First-principles data

Al6Pd5 (No. 12); r2SCAN+rVV10; density of states within about 0.4 eV of the Fermi level 0.299 states/eV per atom
AuSn3Sr2Zn4 (No. 115), neutral strontium monovacancy (V_Sr), 30-site supercell; hybrid DFT (HSE06); density of states within about 0.4 eV of the Fermi level 0.298 states/eV per atom
NbW3S2Se6 (Imm2), neutral Se-on-W antisite (next to 4 S and 2 Se), 24-atom cell; rVV10; density of states within about 0.4 eV of the Fermi level 0.269 states/eV per atom
Al8GeIr2 (No. 12), tin substitutional on aluminum (Sn_Al) (15-fold site), 4.17% Sn doping; mBEEF; density of states within about 0.4 eV of the Fermi level 0.226 states/eV per atom